{"formula": "Ti5Mo3", "sg": "P4/mmm", "case": "-2.25% uniaxial strain along [001]", "xc": "DFT-r2SCAN", "average DOS within approximately ±0.2 eV of the Fermi level [states/eV per atom]": 1.477, "energy difference ΔE with respect to the unstrained lattice [meV atom⁻¹]": 2.387, "uniaxial stress (tension positive) [GPa]": -2.352}
{"formula": "In2Se", "sg": "C2/m", "case": "on the lattice of In2Te", "xc": "r2SCAN-L", "remark": "doubtful", "average DOS within approximately ±0.2 eV of the Fermi level [states/eV per atom]": 0.205}
{"formula": "fluorite-type PtAl2", "sg": "Fm-3m", "xc": "WC", "average DOS within approximately ±0.2 eV of the Fermi level [states/eV per atom]": 0.391, "average v_F [10⁵ m/s]": 10.04}
{"formula": "Nb₂Se₃", "sg": "P2₁/m", "case": "+3.6% biaxial strain in the (100) plane, other dimensions held", "xc": "GFN1-xTB (tight binding)", "average DOS within approximately ±0.2 eV of the Fermi level [states/eV per atom]": 1.230, "energy difference ΔE with respect to the unstrained lattice [meV atom⁻¹]": 21.12, "⟨σ_∥⟩ (tension positive) [GPa]": 4.361}
{"formula": "W₂Mn₃Co", "sg": "R3̄m", "xc": "DFT-r2SCAN", "average DOS within approximately ±0.2 eV of the Fermi level [states/eV per atom]": 0.977}
{"formula": "Mg₃Y₂Co₂", "sg": "Cmmm", "case": "+2.4% shear strain between [100] and [010]", "xc": "DFT-HSE06", "average DOS within approximately ±0.2 eV of the Fermi level [states/eV per atom]": 0.340, "energy difference ΔE with respect to the unstrained lattice [meV atom⁻¹]": 1.414, "shearing stress (τ) [GPa]": 0.816}
{"formula": "Heusler Co₂MnGa", "case": "+1.2% biaxial strain in the (001) plane", "xc": "WC", "average DOS within approximately ±0.2 eV of the Fermi level [states/eV per atom]": 0.569, "average v_F [10⁵ m/s]": 1.903, "spin polarization near the Fermi level [%]": 74.87, "largest local spin magnetic moment μ_spin [μ_B]": 2.608, "measured": "unstrained Co2MnGa (L21, Fm-3m): ordered moment = 3 μB (for Mn)"}
{"formula": "SrYMg₄Pt₂", "sg": "Amm2", "case": "+1% uniaxial strain along [100]", "xc": "r2SCAN+SOC", "average DOS within approximately ±0.2 eV of the Fermi level [states/eV per atom]": 0.530}
{"formula": "TiPd₄Ge₃", "sg": "I4/mmm", "xc": "DFT-r2SCAN", "average DOS within approximately ±0.2 eV of the Fermi level [states/eV per atom]": 0.364, "Voigt–Reuss–Hill shear modulus [GPa]": 17.22, "Hill-averaged Young's modulus [GPa]": 49.71, "second-order elastic constant C11 [GPa]": 200.1, "second-order elastic constant C12 [GPa]": 121.5, "second-order elastic constant C13 [GPa]": 130.2}
{"formula": "Au₃Ge", "sg": "P6₃/mmc", "xc": "DFT-PBEsol", "average DOS within approximately ±0.2 eV of the Fermi level [states/eV per atom]": 0.315}
{"formula": "GdCu2Al3", "sg": "P6/mmm", "xc": "DFT-r2SCAN", "average DOS within approximately ±0.2 eV of the Fermi level [states/eV per atom]": 0.245, "spin polarization near the Fermi level [%]": 1.19, "largest local spin magnetic moment μ_spin [μ_B]": 6.840}
{"formula": "Hf3Zr3PtPd", "sg": "R3", "xc": "DFT-HSE06", "average DOS within approximately ±0.2 eV of the Fermi level [states/eV per atom]": 0.782}